PET-OMat-S (machine-learned potential) predicts that Cu₂ZnSnSSe₃ (space group Cm) ((001) biaxial strain, ε = +1%) has an energy relative to the unstrained cell of 1.021 meV/atom and a mean in-plane stress, positive in tension of 0.683 GPa.

PET-MAD-S 1.6 (machine-learned potential) gives La₂PtAu (space group Amm2) (applied [010]–[100] shear of +1.2%) an energy relative to the unstrained cell of 0.434 meV/atom and a shear stress of 0.340 GPa.

GGA-PBEsol gives rhombohedral antimony (space group R-3m) (under uniaxial strain of -2.4% in the [0001] direction) an energy relative to the unstrained cell of 2.580 meV/atom and a uniaxial stress, positive in tension of -1.075 GPa.

PET-OMat-S (machine-learned potential) predicts that Ba₃ZrTi₂O₉ (space group Cmm2) (under biaxial strain of +1.6% in the (100) plane, other dimensions fixed) has an energy relative to the unstrained cell of 6.395 meV/atom and a mean in-plane stress, positive in tension of 4.294 GPa.

MEAM (force field) gives hcp copper (space group P6₃/mmc) (under biaxial strain of +2.25% in the (10-10) plane, other dimensions fixed) an energy relative to the unstrained cell of 11.11 meV/atom and a mean in-plane stress, positive in tension of 6.310 GPa.

GGA-PBEsol predicts that Si₃Ge₂Sn (space group P3m1) (under biaxial strain of +1% in the (0001) plane, other dimensions fixed) has an energy relative to the unstrained cell of 2.400 meV/atom and a mean in-plane stress, positive in tension of 1.720 GPa.

SevenNet-l3i5 (machine-learned potential) predicts that a sheet of HfVS4 (+0.8% uniaxial strain in its plane, at right angles to a shortest lattice vector) has an energy relative to the unstrained cell of 0.334 meV/atom and a uniaxial stress, positive in tension of 0.392 N/m.

PBE+D3(BJ) gives SnSSe (space group C2/m) (under uniaxial strain of +1% in the [010] direction) an energy relative to the unstrained cell of 0.728 meV/atom and a uniaxial stress, positive in tension of 0.954 GPa.

GGA-PBEsol predicts that Sc₂InGaO₆ (space group R3) (applied [0001]–[11-20] shear of +3%) has an energy relative to the unstrained cell of 2.445 meV/atom and a shear stress of 2.307 GPa.

r²SCAN gives a sheet of HfSn₂S₅Se (both in-plane lattice constants changed by -0.75%) an energy relative to the unstrained cell of 1.451 meV/atom and a mean in-plane stress, positive in tension of -0.732 N/m.

GFN1-xTB (tight binding) predicts that In₄GaP₃As₂ (space group R3m) ((0001) biaxial strain, ε = +2.4%) has an energy relative to the unstrained cell of 9.424 meV/atom and a mean in-plane stress, positive in tension of 2.356 GPa.

PET-OMat-S (machine-learned potential) gives MnFeNi6 (space group P4/mmm) (-0.75% biaxial strain in the (110) plane) an energy relative to the unstrained cell of 1.451 meV/atom and a mean in-plane stress, positive in tension of -2.780 GPa.